DFT results

With r2SCAN, we obtain for CaYCu2Si4 (space group Amm2) an unscreened Drude ħω_p of 3.94 eV, a minimum Drude plasma frequency over polarization directions of 2.41 eV, a lowest plasmon frequency of 16.03 eV, a solar absorptance αs (opaque) of 44 %, a VLT (10 nm film) of 23 % and a hyperbolic spectral bandwidth Δ(ħω) of 0.00 eV.
With r2SCAN, we obtain for SnAg2Sc3 (space group Cmmm) an unscreened Drude ħω_p of 3.96 eV, a lowest plasmon frequency of 12.74 eV, a solar absorptance αs (opaque) of 49 %, a VLT (10 nm film) of 34 %, a hyperbolic spectral bandwidth Δ(ħω) of 0.00 eV and a mean interband ε″ (800–2500 nm) of 19.
With r2SCAN, we obtain for In4AuIr2 (space group R-3m) an unscreened Drude ħω_p of 4.82 eV, a minimum Drude plasma frequency over polarization directions of 4.31 eV, a lowest plasmon frequency of 12.57 eV, a quasi-static Q_LSPR (−ε1/ε2) at 633 nm of 0.25, a solar absorptance αs (opaque) of 38 % and a VLT (10 nm film) of 25 %.
With r2SCAN, we obtain for ZnTa4SiC2 (space group P-6m2) an unscreened Drude ħω_p of 2.73 eV, a lowest plasmon frequency of 21.39 eV, a solar absorptance αs (opaque) of 44 %, a VLT (10 nm film) of 25 %, a hyperbolic spectral bandwidth Δ(ħω) of 0.00 eV and a mean interband ε″ (800–2500 nm) of 45.
Calculations on TiHf3Sc4N8 (space group R-3m) with r2SCAN yield an unscreened Drude ħω_p of 5.74 eV, a minimum Drude plasma frequency over polarization directions of 5.65 eV, a lowest plasmon frequency of 2.37 eV, a width Δ(ħω) of the transparency band above the plasmon of 0.29 eV, a quasi-static Q_LSPR (−ε1/ε2) at 633 nm of 3.0 and a solar absorptance αs (opaque) of 34 %.
Calculations on Al2Pd (space group Fm-3m) with r2SCAN yield an unscreened Drude ħω_p of 8.53 eV, a lowest plasmon frequency of 2.85 eV, a width Δ(ħω) of the transparency band above the plasmon of 0.00 eV, a quasi-static Q_LSPR (−ε1/ε2) at 633 nm of 5.1, a solar absorptance αs (opaque) of 17 % and a VLT (10 nm film) of 60 %.
Calculations on Au3Pd4Y2 (space group C2/m) with r2SCAN yield an unscreened Drude ħω_p of 4.33 eV, a minimum Drude plasma frequency over polarization directions of 3.31 eV, a lowest plasmon frequency of 10.61 eV, a solar absorptance αs (opaque) of 43 %, a VLT (10 nm film) of 30 % and a hyperbolic spectral bandwidth Δ(ħω) of 0.00 eV.
Calculations on BiAu2Sb (space group R-3m) with r2SCAN+rVV10 yield an unscreened Drude ħω_p of 8.68 eV, a minimum Drude plasma frequency over polarization directions of 8.32 eV, a lowest plasmon frequency of 9.51 eV, a quasi-static Q_LSPR (−ε1/ε2) at 633 nm of 0.88, a solar absorptance αs (opaque) of 16 % and a VLT (10 nm film) of 13 %.
With r2SCAN, we obtain for AlCr3Nb2 (space group R-3m) an unscreened Drude ħω_p of 4.22 eV, a minimum Drude plasma frequency over polarization directions of 3.87 eV, a lowest plasmon frequency of 9.20 eV, a solar absorptance αs (opaque) of 37 %, a VLT (10 nm film) of 13 % and a hyperbolic spectral bandwidth Δ(ħω) of 0.00 eV.
With r2SCAN, we obtain for Fe8Si (space group I4/mmm) an unscreened Drude ħω_p of 5.18 eV, a minimum Drude plasma frequency over polarization directions of 5.07 eV, a lowest plasmon frequency of 18.96 eV, a quasi-static Q_LSPR (−ε1/ε2) at 633 nm of 0.22, a solar absorptance αs (opaque) of 36 % and a VLT (10 nm film) of 24 %.
Calculations on Zr3As2P (space group P-3m1) with r2SCAN yield an unscreened Drude ħω_p of 4.99 eV, a minimum Drude plasma frequency over polarization directions of 4.54 eV, a lowest plasmon frequency of 18.59 eV, a solar absorptance αs (opaque) of 44 %, a VLT (10 nm film) of 37 % and a hyperbolic spectral bandwidth Δ(ħω) of 0.00 eV.
With r2SCAN, we obtain for Ga2IrRuCa (space group P4/nmm) an unscreened Drude ħω_p of 4.16 eV, a minimum Drude plasma frequency over polarization directions of 3.23 eV, a lowest plasmon frequency of 14.64 eV, a quasi-static Q_LSPR (−ε1/ε2) at 633 nm of 0.44, a solar absorptance αs (opaque) of 36 % and a VLT (10 nm film) of 23 %.
Calculations on BiInCa2Sb (space group P21/m) with r2SCAN+rVV10 yield an unscreened Drude ħω_p of 4.07 eV, a minimum Drude plasma frequency over polarization directions of 0.52 eV, a lowest plasmon frequency of 12.27 eV, a solar absorptance αs (opaque) of 48 %, a VLT (10 nm film) of 41 % and a hyperbolic spectral bandwidth Δ(ħω) of 0.78 eV.
With r2SCAN, we obtain for Y3Zn2Ge4 (space group C2/m) an unscreened Drude ħω_p of 2.90 eV, a minimum Drude plasma frequency over polarization directions of 2.19 eV, a lowest plasmon frequency of 15.07 eV, a solar absorptance αs (opaque) of 45 %, a VLT (10 nm film) of 22 % and a hyperbolic spectral bandwidth Δ(ħω) of 0.00 eV.
With r2SCAN, we obtain for Ir2CuB2 (space group I4/mmm) an unscreened Drude ħω_p of 4.32 eV, a minimum Drude plasma frequency over polarization directions of 1.36 eV, a solar absorptance αs (opaque) of 48 %, a VLT (10 nm film) of 20 %, a hyperbolic spectral bandwidth Δ(ħω) of 0.61 eV and a mean interband ε″ (800–2500 nm) of 11.
Calculations on InPt6Ba2As (space group R-3m) with r2SCAN yield an unscreened Drude ħω_p of 2.80 eV, a minimum Drude plasma frequency over polarization directions of 1.50 eV, a lowest plasmon frequency of 10.82 eV, a solar absorptance αs (opaque) of 47 %, a VLT (10 nm film) of 28 % and a hyperbolic spectral bandwidth Δ(ħω) of 0.00 eV.
With r2SCAN, we obtain for IrNiLa2Ge4 (space group Amm2) an unscreened Drude ħω_p of 4.14 eV, a minimum Drude plasma frequency over polarization directions of 2.52 eV, a lowest plasmon frequency of 15.16 eV, a quasi-static Q_LSPR (−ε1/ε2) at 633 nm of 0.00, a solar absorptance αs (opaque) of 46 % and a VLT (10 nm film) of 33 %.
With r2SCAN, we obtain for Au2PdLa (space group Pmmn) an unscreened Drude ħω_p of 4.22 eV, a minimum Drude plasma frequency over polarization directions of 3.60 eV, a lowest plasmon frequency of 11.70 eV, a quasi-static Q_LSPR (−ε1/ε2) at 633 nm of 0.10, a solar absorptance αs (opaque) of 47 % and a VLT (10 nm film) of 35 %.
Calculations on ordered TaW0.2Mo0.8 (space group P4/mmm) with r2SCAN yield an unscreened Drude ħω_p of 7.66 eV, a minimum Drude plasma frequency over polarization directions of 7.23 eV, a lowest plasmon frequency of 14.94 eV, a quasi-static Q_LSPR (−ε1/ε2) at 633 nm of 0.19, a solar absorptance αs (opaque) of 34 % and a VLT (10 nm film) of 27 %.
With r2SCAN, we obtain for Pd7SbAs2 (space group I4/mmm) an unscreened Drude ħω_p of 4.37 eV, a minimum Drude plasma frequency over polarization directions of 2.22 eV, a lowest plasmon frequency of 16.21 eV, a quasi-static Q_LSPR (−ε1/ε2) at 633 nm of 0.41, a solar absorptance αs (opaque) of 39 % and a VLT (10 nm film) of 34 %.
Calculations on Ag3Pd2Mg3 (space group P-62m) with r2SCAN yield an unscreened Drude ħω_p of 6.90 eV, a minimum Drude plasma frequency over polarization directions of 6.09 eV, a lowest plasmon frequency of 7.69 eV, a quasi-static Q_LSPR (−ε1/ε2) at 633 nm of 2.7, a solar absorptance αs (opaque) of 19 % and a VLT (10 nm film) of 48 %.
Calculations on Sn3ZnPt4Ba2 (space group P-4m2) with r2SCAN yield an unscreened Drude ħω_p of 4.12 eV, a minimum Drude plasma frequency over polarization directions of 3.14 eV, a lowest plasmon frequency of 11.64 eV, a quasi-static Q_LSPR (−ε1/ε2) at 633 nm of 0.39, a solar absorptance αs (opaque) of 40 % and a VLT (10 nm film) of 34 %.
Calculations on Sc2Zn2In (space group Cmmm) with r2SCAN yield an unscreened Drude ħω_p of 4.51 eV, a minimum Drude plasma frequency over polarization directions of 3.94 eV, a lowest plasmon frequency of 13.26 eV, a quasi-static Q_LSPR (−ε1/ε2) at 633 nm of 0.09, a solar absorptance αs (opaque) of 44 % and a VLT (10 nm film) of 34 %.
Calculations on Pd4Pt2B (space group Fddd) with r2SCAN yield an unscreened Drude ħω_p of 5.29 eV, a minimum Drude plasma frequency over polarization directions of 5.20 eV, a lowest plasmon frequency of 23.81 eV, a quasi-static Q_LSPR (−ε1/ε2) at 633 nm of 0.59, a solar absorptance αs (opaque) of 32 % and a VLT (10 nm film) of 25 %.